When SrRhNiGa₂ (I4̄m2) is calculated with PET-OMat-S (machine-learned potential) (remark: without LO-TO splitting), the highest-frequency Γ mode without LO–TO splitting is 248 1/cm. We ran SCAN+rVV10 on YMn₆Ga₂Sn₄ (P6/mmm) and found that its electronic density of states near the Fermi level (within about 0.4 eV) is 0.580 states/eV per atom, its spin polarization near the Fermi level is -45.48 % and its largest single-site spin moment (m_max) is 2.657 μ_B. When the (100) face of trirutile nickel tantalate (slab thickness = 9.5 Å) is calculated with r2SCAN, the ionization potential (IP) is 7.49 eV. We ran PBEsol on a neutral Mg monovacancy (V_Mg) in Mg₂Cr₃GaS₈ (R3̄m) (28 atoms/cell) (remark: not the ground state) and found that its computed E_LUMO − E_HOMO is 0.045 eV.